- La4Pb3 [I-43d], Ag substituting for Pb, 1 in 12: rev-vdW-DF2 substitution energy 1.5 eV
- B1 ZrN, (110) face, film 9.7 angstroms in thickness: PET-MAD-S 1.6 (machine-learned potential) surface energy 2.8 J/m2
- TiTaO$_{4}$ [Cmmm, no. 65], (010) face, film 6.7 angstroms in thickness: r²SCAN+rVV10 magnetic moment 0.2 μB/atom
- A15 Nb$_{3}$Pb [Pm-3n, no. 223]: r2SCAN density of states within about 0.4 eV of the Fermi level 1.109 states/eV per atom
- B$_{4}$N$_{3}$As [P3m1, no. 156], C$_{\mathrm{N}}$ (site 2 of 3), x_C = 8.33%: LDA density of states within about 0.4 eV of the Fermi level 0.045 states/eV per atom
- K$_{2}$SeS$_{2}$ [Cmc2$_{1}$, no. 36]: PBEsol calculated band gap 1.0 eV
- CdFeBr$_{4}$ [C2/m, no. 12], ultrathin sheet, 2-layer: rVV10 magnetic moment 0.7 μB/atom
- rhombohedral GeBiSbTe₄ [No. 160], 2D slab, 1 layer: r²SCAN+rVV10 (remark: doubtful) electron affinity 4.1 eV
- Li$_{2}$AgSn [Fm-3m, no. 225], (110) face, film 4.5 angstroms in thickness: LDA (remark: doubtful) shortest distance between two atoms 2.753 Å
- PbSnSeTe [R3m, no. 160], (11-20) face, film 6.6 angstroms in thickness: HSE06@PBE calculated band gap 0.9 eV
- MoSiC$_{2}$ [P-4m2, no. 115], B$_{\mathrm{C}}$, x_B = 25%: r2SCAN density of states within about 0.4 eV of the Fermi level 0.550 states/eV per atom
- Ge$_{2}$Sb$_{2}$Se$_{2}$Te$_{3}$ [Cm, no. 8]: PBEsol formation energy -0.1 eV/atom
- ordered Al$_{0.75}$Ga$_{0.25}$N [P-43m, no. 215]: CHGNet 0.3.0 (machine-learned potential) volume 11 Å³/atom
- CaZn$_{3}$O$_{4}$ [Amm2, no. 38], (010) face, film 11.8 angstroms in thickness: rSCAN ionization potential 5.5 eV
- ZnCdNi$_{4}$O$_{8}$ [F-43m, no. 216]: PBEsol formation energy -0.9 eV/atom
- RuNiGeSi [P2$_{1}$, no. 4]: SevenNet-l3i5 (machine-learned potential) lowest optical phonon at the zone centre (negative if imaginary) 102.2 cm⁻¹
- In$_{6}$PAs$_{3}$Sb$_{2}$ [P3m1, no. 156], Cd$_{\mathrm{In}}$ (site 1 of 6), on 1 of 18 sublattice sites: HSE06 (remark: doubtful) net spin moment of the cell 0.005 μB, largest spin moment on one atom 0.001 μB
- Si$_{3}$C [R3m, no. 160], (11-20) face, film 8.2 angstroms in thickness: PBEsol mean distance to the nearest neighbour 1.995 Å, distance between the film's outermost nuclei 7.999 Å, shortest distance between two atoms 1.823 Å
- PbSnGeTe$_{4}$ [R3m, no. 160]: rev-vdW-DF2 density of states within about 0.2 eV of the Fermi level 0.563 states/eV per atom
- rock-salt RbF [Fm-3m], Cl substituting for F, 1 in 16: PBEsol calculated widest gap near the Fermi level 5.360 eV, calculated gap between filled and empty levels 5.360 eV [experiment: undoped RbF (NaCl structure, Fm-3m): band gap = 10.3 eV]
- cubic CsO$_{4}$Cl, (001) face, film 12.1 angstroms in thickness: PBE0@PBE calculated band gap 8.1 eV
- CdGa$_{4}$As$_{4}$Se [R3m, no. 160], (11-20) face, film 4.1 angstroms in thickness: PBE mean distance to the nearest neighbour 2.439 Å, distance between the film's outermost nuclei 2.647 Å, shortest distance between two atoms 2.418 Å
- ZrTi$_{3}$VN$_{5}$ [I4mm, no. 107], (110) face, film 6.5 angstroms in thickness: r2SCAN (remark: doubtful: it includes the strain energy of another functional's geometry) surface energy 1.4 J/m2
- LiAg$_{2}$ [P-3m1, no. 164], (0001) face, film 13.7 angstroms in thickness: optB88-vdW density of states within about 0.2 eV of the Fermi level 0.295 states/eV per atom
- GaAlSbAs [I2$_{1}$2$_{1}$2$_{1}$, no. 24]: PBE volume 27 Å³/atom
- RuCu$_{2}$ [I4/mmm, no. 139], (001) face, film 5.8 angstroms in thickness: PBE calculated band gap 0.0 eV
- MgIn$_{2}$TiN$_{4}$ [P-6m2, no. 187], (11-20) face, film 5.3 angstroms in thickness: PBEsol calculated smallest direct gap 0.363 eV
- MnNiSeTe [P3m1, no. 156], (11-20) face, film 7.8 angstroms in thickness: PBE (remark: doubtful) surface energy 0.2 J/m2
- CoNiSi$_{2}$ [Pmn2$_{1}$, no. 31], -1.5% biaxial strain in the (100) plane, indexed on the ordered cell: r2SCAN density of states within about 0.4 eV of the Fermi level 0.278 states/eV per atom
- ordered Sc$_{0.6}$In$_{0.4}$N [C2/m, no. 12], (100) face, film 9.2 angstroms in thickness: MACE-MPA-0 (machine-learned potential) surface energy 1.6 J/m2
- FeNiHf$_{2}$O$_{6}$ [R3, no. 146]: PBEsol density 8.418 g/cm³, mean distance to the nearest neighbour 2.034 Å, lattice constant a 5.303 Å, lattice constant c 13.79 Å, mean distance from Hf to its 6 nearest neighbours 2.085 Å
- Hf$_{3}$ZrNi$_{7}$Ge$_{6}$ [R-3m, no. 166]: r2SCAN (remark: doubtful: it includes the strain energy of another functional's geometry) energy of mixing from Hf4Ni7Ge6 and Zr4Ni7Ge6 in the Im-3m structure -1.098 meV/atom